Computed values

## PbBi(001) surface (space group Fm-3m, No. 225), 12.8 Å film
LDA results
workfunction: 4.14 eV